Simulation summary

With HSE06 on r2SCAN geometries, we obtain for interstitial Cu atom at a coherent twin interface on the (111) plane of cubic silicon carbide [F-43m, no. 216] (rotation twin, q = +1) (remark: not checked against measurements) a minimum segregation energy over sites in the planar fault, for the side of the polar fault on which the defect has the lower energy, negative if bound to the fault of 0.124 eV and a dopant segregation energy at the most favorable site near the fault, taken from the side of the polar fault with the lower dopant energy, negative values meaning segregation is favored of 0.020 eV.
With PBEsol on r2SCAN geometries, we obtain for Ge on Ru's site at the I1 stacking fault on (0001) in Ru [P63/mmc] (remark: not checked against measurements; the reference site may not be converged) a segregation energy at the site closest to the fault plane (negative = bound) of -0.313 eV.
With PBEsol on rescaled r2SCAN geometries (VASP), we obtain for Mg_Al at the (0001) I1 stacking fault in hexagonal aluminum nitride [P6_3mc, no. 186] (q = -1) (remark: not checked against measurements; uncertain by about 0.01 eV from the potential step across the fault) a dopant segregation energy at the site closest to the fault plane, taken from the side of the polar fault with the lower dopant energy, negative values meaning segregation is favored of 0.198 eV and a dopant segregation energy at the most favorable site near the fault, taken from the side of the polar fault with the lower dopant energy, negative values meaning segregation is favored of 0.000 eV.
With r2SCAN, we obtain for interstitial hydrogen at an intrinsic stacking fault on the (111) plane of cubic zinc(II) selenide [F-43m, no. 216] (q = +1) (remark: not checked against measurements) a minimum segregation energy over sites in the planar fault, for the side of the polar fault on which the defect has the lower energy, negative if bound to the fault of -0.048 eV.
Calculations on Al on Cd's site at the I2 stacking fault on (0001) in CdS [P63mc] (charge +1) with r2SCAN (remark: not checked against measurements) yield a dopant segregation energy at the site closest to the fault plane, taken from the side of the polar fault with the lower dopant energy, negative values meaning segregation is favored of 0.039 eV and a dopant segregation energy at the most favorable site near the fault, taken from the side of the polar fault with the lower dopant energy, negative values meaning segregation is favored of 0.001 eV.
Calculations on Al in place of one Co atom 3.0 Å below the Co/Si-terminated CoSi(100) surface with BEEF-vdW on rescaled rev-vdW-DF2 geometries (remark: the same calculation in rev-vdW-DF2 missed its lab check on pure metals) yield an energy of the impurity at this site relative to the same kind of site 4.3 Å deep (negative means more stable here) of -0.36 eV.
Calculations on interstitial Li at the coherent twin boundary on (111) in ZnTe [F-43m] (a rotation twin, charge +1) with PBEsol on r2SCAN geometries (remark: not checked against measurements) yield a minimum segregation energy over sites in the planar fault, for the side of the polar fault on which the defect has the lower energy, negative if bound to the fault of -0.017 eV.
Calculations on the N interstitial at an extrinsic (111) SF in cubic copper [Fm-3m, no. 225] with r2SCAN (remark: not checked against measurements) yield a minimum segregation energy over the fault sites (E_seg < 0 when bound) of -0.152 eV.
With PBEsol on rescaled r2SCAN geometries (VASP), we obtain for substitutional Pb on the Ge site at the (111) intrinsic stacking fault in cubic germanium [Fd-3m, no. 227] (q = 0) (remark: not checked against measurements) a segregation energy at the site closest to the fault plane (negative = bound) of -0.047 eV.
Calculations on germanium on the aluminum sublattice at an SISF on (111) in cubic scandium trialuminide [Pm-3m, no. 221] (rigid-body shift (1/3)[-1-12]) with RPBE on r2SCAN geometries (remark: not checked against measurements) yield a segregation energy at the site closest to the fault plane (negative = bound) of -0.067 eV.
Calculations on Si substituting for P at the (111) coherent twin boundary in cubic gallium(III) phosphide [F-43m, no. 216] (rotation twin, q = -1) with PBEsol on rescaled r2SCAN geometries (VASP) (remark: not checked against measurements; uncertain by about 0.005 eV from the potential step across the fault) yield a dopant segregation energy at the site closest to the fault plane, taken from the side of the polar fault with the lower dopant energy, negative values meaning segregation is favored of 0.008 eV and a dopant segregation energy at the most favorable site near the fault, taken from the side of the polar fault with the lower dopant energy, negative values meaning segregation is favored of -0.002 eV.
Calculations on Pd substituting for W at the (112) coherent twin boundary in cubic tungsten [Im-3m, no. 229] with r2SCAN (remark: not checked against measurements) yield a segregation energy at the site closest to the fault plane (negative = bound) of -0.481 eV and a segregation energy at the lowest-energy site near the fault (negative = bound) of -0.755 eV.